Calculated properties

trigonal Mg3As2 (magnesium arsenide) [P-3m1, No. 164], at the lattice parameters of Mg3Sb2 / r2SCAN0 / calculated direct band gap: 1.664 eV; vs experiment: unstrained Mg3As2 (cubic, Ia-3): band gap 2.6 eV
trigonal ordered In0.75Ga0.25Se0.5S0.5 [P3m1, No. 156] / PBE+D3(BJ) / average electron effective mass: 0.11 m₀
VTaAs2Br2, sheet / DFT (LDA) / calculated bandgap energy: 0.00 eV
CuInSe2 [P63/mmc] / r2SCAN+D4 / formation energy: -0.37 eV/atom; vs experiment: CuInSe2 (I-42d): formation enthalpy -200 kJ/mol
cubic ZnRh2O4 (zinc rhodium oxide) [Fd-3m, No. 227] / DFT-PBEsol (remark: without LO-TO splitting) / maximum zone-center phonon frequency (no LO-TO splitting): 600 cm⁻¹
CaF2-type platinum dialuminide / WC+SOC / average DOS within approximately ±0.2 eV of the Fermi level: 0.390 states/eV per atom / mean magnitude of the group velocity on the Fermi surface: 9.550 10⁵ m/s
InSe, sheet / hybrid DFT (HSE06) / calculated bandgap energy: 2.57 eV
orthorhombic WMnCo2P2 [Pmn21, No. 31], +1% isotropic strain within the (100) plane / DFT-PBEsol / net magnetization: 0.55 μB per atom
trigonal In3NPAs [P3m1, No. 156] / PET-MAD-S 1.6 (machine-learned potential) / elastic tensor component C44: 26.02 GPa / Voigt-Reuss-Hill Poisson ratio ν_VRH: 0.319 / Vickers hardness (empirical model): 4.647 GPa / longitudinal sound velocity v_l (polycrystalline): 4.542 km/s / speed of sound (shear waves, polycrystal): 2.341 km/s / Debye temperature from elastic wave velocities: 274.9 K
monoclinic ScGa3O6 [Cm, No. 8], +1% isotropic strain within the (001) plane / DFT-PBEsol / lattice parameter a: 12.66 Å / b lattice parameter: 3.140 Å / lattice constant c: 5.852 Å / calculated density: 5.135 g/cc / avg. NN distance r_NN: 1.883 Å / shortest O–neighbor distance in the first coordination shell: 1.835 Å
hexagonal Mo3ReS8 [P-6m2, No. 187], pressure: 1 GPa / GFN1-xTB (tight binding) (remark: doubtful: it relaxed to a cell whose proportions differ from the given one's by over 8%) / average DOS within approximately ±0.4 eV of the Fermi level: 0.205 states/eV per atom
hexagonal TiNbN2 [P-6m2, No. 187], pressure: 2 GPa / DFT-PBEsol / lattice parameter a: 2.929 Å / lattice constant c: 5.286 Å / calculated density: 7.136 g/cc / avg. NN distance r_NN: 2.138 Å / average distance from the Nb site to its 6 nearest neighbors: 2.162 Å
cubic YSb (yttrium antimonide) [F-43m, No. 216] / DFT (r2SCAN) / speed of sound (shear waves, polycrystal): 1.087 km/s / Debye temperature from elastic wave velocities: 106.2 K
Ge2SbGaTe5 [P3m1], +1.5% biaxial strain in the (0001) plane, other dimensions held / rev-vdW-DF2 / avg. NN distance r_NN: 2.948 Å / shortest Sb–neighbor distance in the first coordination shell: 3.018 Å / maximum distance from Sb to its first-shell neighbors: 3.204 Å
tetragonal GeSn2N4 [I-42d, No. 122], pressure: 16 GPa / PET-OMat-S (machine-learned potential) / atomic volume: 11.9 Å³/atom
antiperovskite ZnCNi3, +2% isotropic strain within the (001) plane / DFT (LDA) / atomic volume: 10.3 Å³/atom